{"compound": "α-quartz SiO2", "space_group": "No. 154", "system": "C substitutional on O next to a Cu interstitial (C_O–Cu_i), M_tot = 1 μ_B at q = -2, M_tot = 0 μ_B at q = -3, metastable state at q = -2", "method": "HISS", "remark": "one charge is never the lowest (negative U); an unsure charge correction", "mass-weighted displacement ΔQ between the charge states (-2/-3) [amu^½ Å]": 1.86, "largest displacement of an atom between the charge states (-2/-3) [Å]": 0.11}
{"compound": "monoclinic HfO2", "system": "Zr substitutional on Hf next to a Cu interstitial (Zr_Hf–Cu_i), charge +2, spin 1/2, about C1 symmetry, nucleus: O with 1 Cu at 1.90 Å and 3 Hf at 2.14 to 2.20 Å, 1.9 Å from the atom with the most spin, the higher in isotropic coupling's size of 2 such", "method": "PBEsol on HSE06 geometries", "isotropic ¹⁷O hyperfine coupling a [MHz]": -26.3, "axial ¹⁷O hyperfine coupling b (A∥ = a + 2b) [MHz]": -18.8, "quadrupole coupling eQVzz/h of ¹⁷O [MHz]": -3.70, "net spin on the atom (in its Voronoi cell) [electrons]": 0.112}